Within r²SCAN+U and HSE06, Ba₃Mn₂ZrO₉ (space group P6₃/mmc) is found to have a static dielectric constant of 22.2.
NaCdPO₄ (sodium cadmium phosphate) (space group Pnma) was studied in DFT (r2SCAN), where its static dielectric constant equals 6.8.
Within DFT (r2SCAN), Li₄P₄O₈N₄H₄·4H₂O (space group P-1) is found to have a static dielectric constant of 4.4.
Ba₃CaRu₂O₉ (space group P-3m1) was studied in PBEsol+U, where its static dielectric constant equals 25.0.
Within DFT (r2SCAN), Li₂O (lithium oxide) (space group P4₂/mnm) is found to have a static dielectric constant of 7.1. In the lab, Li2O (Fm-3m) shows a static permittivity of 8.1 (single crystal, 298 K).
Within DFT (r2SCAN), K5Pr4Si4O16F (space group I-4) is found to have a static dielectric constant of 10.3.
AgPdZr₂F₁₁ (space group C2/m) was studied in r²SCAN and HSE06 (remark: has imaginary modes), where its static dielectric constant equals 9.5.
Within r²SCAN and r²SCAN+rVV10, HgCdS2 (space group Pna21) is found to have a static dielectric constant of 13.2.